Computed values

Within LAK on r2SCAN geometries, an O atom (neighbours Zn at 1.84 Å (which has 3 O), Zn at 1.97 Å (5 O), In at 2.08 Å (5 O); 2.98 Å from the defect) at an O vacancy holding one H (charge +1; as H on metal; the missing O was bonded to 2 In, 1 Ga and 1 Zn; nearest metals Ga at 1.7 Å, In at 2.4 Å, Zn at 2.6 Å, In at 2.8 Å and Zn at 3.2 Å) in InGaZnO<sub>4</sub> in the amorphous phase (remark: such values missed their lab check; a learned potential made the glass; the sign means little, as η is near 1) is found to have a quadrupole coupling C_Q of ¹⁷O of 3.82 MHz and a field-gradient asymmetry η of 0.88.
a tetragonal WSi<sub>2</sub>(110) slab [I4/mmm] (C11b-type, relaxed 1×1 slab of thickness 15.9 Å, cleaved between layers 2.27 Å apart, each face terminated by W and Si, Si site at a depth of 2.28 Å from the outermost atom) was studied in r²SCAN, where its outward displacement from the bulk site equals 0.02 Å, its lateral displacement from the bulk site equals 0.00 Å, its Bader charge equals 0.00 e and its shortest Si-W distance equals 2.492 Å.
Within B2GP-PLYP-D3(BJ)//ωB97X-D3(BJ), the dissociative attachment of a free electron to AsCl<sub>3</sub> (gas phase, products AsCl<sub>2</sub>⁻ and Cl) (remark: not checked against measurements; a ground state's spin is unsure) is found to have a thermochemical threshold energy at 0 K of 1.40 eV.
Within CCSD(T)//ωB97X-D3(BJ), the gas-phase dissociative electron attachment e⁻ + ZrCl(NMe2) → ZrCl⁻ + NMe2 (remark: not checked against measurements; a ground state's spin is unsure) is found to have a thermochemical threshold energy at 0 K of 2.93 eV.
The reaction O-H* + MoOCl4 → O-MoOCl3* + HCl on amorphous MoO<sub>3</sub> with 4.1 OH/nm² (model of the native oxide on Mo) (A = 1.46 nm² per cell) was studied in HSE06-D3(BJ)//r2SCAN+rVV10 (remark: not checked against measurements; one patch of a glass that a learned potential made), where its reaction energy (from the separated reactants to the separated products) equals -0.37 eV.
Within transition-state theory on r2SCAN+rVV10, one H2O molecule in Ta<sub>2</sub>O<sub>5</sub> glass (in the ring of 6 Ta and 6 O forming one cell's limiting constriction, whose centre lies 0.98 Å from the nearest atom of the undistorted network, shortest contact 1.75 Å for H···O) (remark: not checked against measurements; a learned potential made the glass; bonds of the glass change; for the intact gas, which may also react with the glass; a lower path may be missing; the top is approximate, as no saddle converged; uncertain by an order of magnitude or more; a real film may be far more permeable) is found to have a log10 of the permeability in mol/(m s Pa) (that cell's, dilute gas, 200 °C) of -22.7 and a log10 of the permeability in mol/(m s Pa) (that cell's, dilute gas, 400 °C) of -20.6.
fluorite-type CoSi<sub>2</sub> was studied in r²SCAN (remark: not checked against measurements), where its squared Drude plasma energy equals 43.0 eV².
tetragonal P42/nmc Hf<sub>0.5</sub>Zr<sub>0.5</sub>O<sub>2</sub> with Cd substituting 6.25% of the cation sites and charge-compensating vacancies on 3.12% of the O sites (stress-free, Hf<sub>15</sub>Zr<sub>15</sub>Cd<sub>2</sub>O<sub>62</sub> SQS supercell, one configuration) was studied in r2SCAN+rVV10 (remark: this method missed its lab check; the tetragonal cell is distorted, and is tetragonal only on average), where its mean static permittivity (at fixed strain) equals 29.7, its lowest principal static permittivity (at fixed strain) equals 24.4, its middle principal static permittivity (at fixed strain) equals 29.6 and its highest principal static permittivity (at fixed strain) equals 35.1.
The Shockley partial with its Burgers vector at 30° to the dislocation line in cubic BN [F-43m] (1/6⟨112⟩(111) slip system, line along ⟨110⟩, most stable core structure found, dipole array with a core–core distance of 12 Å) was studied in r²SCAN (remark: not checked against measurements), where its lowest change in an atom's Voronoi volume from the bulk (at the B core) equals -3.9 % and its highest change in an atom's Voronoi volume from the bulk (at the B core) equals 13.0 %.
dissociative electron capture by gaseous Sn(O)H to give SnO + H⁻ was studied in B2GP-PLYP-D3(BJ)//ωB97X-D3(BJ) (remark: not checked against measurements), where its thermochemical threshold energy at 0 K equals -0.15 eV.
Within rev-vdW-DF2//r2SCAN+rVV10, the reaction N-H* + AlCl3 → N-AlCl2* + HCl (first ligand exchange) on AlN(10-10) passivated with NH<sub>2</sub> on Al and H on N, one on each top-layer atom (A = 0.93 nm² per surface cell) (remark: not checked against measurements) is found to have an adsorption energy before reaction (negative if bound) of -2.17 eV, a reaction energy (from the separated reactants to the separated products) of -0.87 eV, a reaction energy (from the separated reactants to the separated products, at the best site found) of -1.39 eV, a reaction energy (from the separated reactants to the adsorbed products, before desorption) of -2.01 eV and a desorption energy of the gaseous product of 1.13 eV.
the (221)[1-10] symmetric tilt grain boundary in MoSi<sub>2</sub> with the C11b structure was studied in GGA-PBEsol (remark: not checked against measurements), where its grain boundary energy equals 1.768 J/m².
one Sr atom on an ideal, vacancy-free GaS ML membrane (freestanding) (at its adsorption site) was studied in r2SCAN+rVV10, where its Bader charge of Sr equals 1.57 e, its Hirshfeld moment of Sr equals 0.00 μB, its net spin moment equals 0 μB and its shortest Sr-S distance equals 2.71 Å.
Within HSE06-D3//r2SCAN+rVV10, TiBr<sub>4</sub> on the bare p(2×2)-reconstructed Si(100) surface with buckled dimers (adsorbed without dissociation, 0.85/nm²) (remark: the same calculation in r2SCAN+rVV10 missed its lab check; partly dissociated, with a bond stretched by over 18%; the gap nearly closes, so it's sensitive to the cell and method; at best metastable, as a reacted form is lower in r2SCAN+rVV10) is found to have an adsorption energy (negative if bound) of -2.93 eV.
oxygen vacancy near the a-HfO<sub>2</sub>/a-In<sub>2</sub>O<sub>3</sub> interface (2.0 Å into the amorphous HfO2 from interface 1, total charge +2, reaction: H in the O vacancy + H on a nearby anion → the vacancy + H2) was studied in r²SCAN (remark: one path at one site in one model; the H2 is bound to the site; the end is hardly a minimum; not checked against measurements), where its reverse barrier equals 0.01 eV and its reaction energy (final less initial state) equals 0.87 eV.
Within RPBE//rev-vdW-DF2, Ti(NH<sub>3</sub>)Br<sub>3</sub>* → Ti(NH<sub>3</sub>)Br<sub>2</sub>* + Br* on N/Ti-terminated TiN(100) (remark: this method puts whole depositions too far uphill) is found to have a reaction energy (each species adsorbed separately) of 0.34 eV.
layered hexagonal (held flat) Al0.67Sc0.33N with Ca on 8.33% of the cation sites and O on 8.33% of the anion sites (stress-free, one quasi-random Al28Sc16Ca4N44O4 cell) was studied in HSE06 on r2SCAN+rVV10 geometries (remark: not checked against measurements), where its energy relative to the wurtzite phase equals 97.7 meV per formula unit.
Within HSE06, interstitial O in β-Ga2O3 [C2/m] (charge -1, spin 1/2, about Ci symmetry, nucleus: Ga with 6 O at 1.93 to 2.15 Å, 2.53 Å from the atom with the most spin, mean of 2 alike) (remark: this charge is never the stable one) is found to have a quadrupole coupling eQVzz/h of ⁶⁹Ga of 20.3 MHz, a field-gradient asymmetry η of 0.65, a net spin on the atom (in its Voronoi cell) of -0.005 electrons, a net s spin on the atom (in its PAW sphere) of -0.002 electrons, a net p spin on the atom (in its PAW sphere) of -0.004 electrons and a net d spin on the atom (in its PAW sphere) of -0.001 electrons.
A Ga atom (bonded to 5 O; 3.84 Å from the defect) at an O vacancy (charge 0; the missing O was bonded to 4 In; nearest metals In at 1.9 Å, In at 2.1 Å, In at 2.2 Å, In at 2.6 Å and In at 3.6 Å) in a-In-Ga-O (cation ratio In:Ga = 2:1) was studied in r²SCAN (remark: such values missed their lab check; a learned potential made the glass; it may ionize in a larger cell; the sign means little, as η is near 1), where its quadrupole coupling C_Q of ⁷¹Ga equals -7.6 MHz and its field-gradient asymmetry η equals 0.91.
CH2 adsorbed on bare Co(0001) (coverage 1.19 per nm², intact) was studied in r2SCAN+rVV10, where its net Bader charge on the adsorbate equals -0.58 e, its work function change on adsorption equals -0.33 eV and its magnitude of the adsorbate's Hirshfeld spin moment equals 0.04 μB.
Ge-H hydrolysis of Ge(GeH<sub>3</sub>)<sub>3</sub>-H by H2O (Ge cluster model, aqueous) (extra explicit H2O: 3, medium: pure water, mechanism: direct with no adduct) was studied in LC-ωPBE-D3(BJ)/SMD//B3LYP-D4 (remark: this method missed its lab check), where its Gibbs energy of the reactant complex relative to the separated reactants (25 °C) equals 17.0 kJ/mol, its Gibbs energy of the transition state relative to the separated reactants (Ge-O forms, Ge-H breaks and 4 H transfers, 25 °C) equals 199.7 kJ/mol and its Gibbs energy of the product complex relative to the separated reactants (25 °C) equals 22.7 kJ/mol.
interstitial H in amorphous In-Ga-Zn-O with an In:Ga:Zn atomic ratio of 2:1:2 (averaged across sites) was studied in HISS + transition-state theory with r2SCAN prefactors (remark: a learned potential made the glass; not checked against measurements), where its log10 of the lowest-barrier hop's rate per second (charge +1, the proton moves to another O, at 100 °C) equals 2.4, its log10 of the lowest-barrier hop's rate per second (charge +1, the proton moves to another O, at 250 °C) equals 5.5 and its log10 of the lowest-barrier hop's rate per second (charge +1, the proton moves to another O, at 400 °C) equals 7.1.
gaseous Cu(CO)2 (name: dicarbonylcopper) was studied in ωB97M-V without VV10//ωB97X-D3(BJ), where its dipole moment equals 0.00 D.
the Langmuir–Hinshelwood reaction of TaNBr<sub>4</sub>* with H* yielding TaNBr<sub>3</sub>* and HBr* on N-terminated epsilon-TaN(10-11) was studied in harmonic transition-state theory on RPBE//rev-vdW-DF2 (remark: close to its periodic image, so may depend on the cell's size; the barrier may be far too high, as the path may not begin at the reactant's lowest pose; only an estimate, as no saddle converged), where its log10 of the forward rate constant in s⁻¹ (200 °C, per site at unit coverages) equals -22.6, its log10 of the forward rate constant in s⁻¹ (300 °C, per site at unit coverages) equals -16.4, its log10 of the forward rate constant in s⁻¹ (400 °C, per site at unit coverages) equals -12.1 and its log10 of the backward rate constant in s⁻¹ (300 °C, per site at unit coverages) equals -6.8.